La3Pd2Si2N3 [I4/mmm] by PET-OMAD-S (machine-learned potential) → heat of formation -1.2 eV atom⁻¹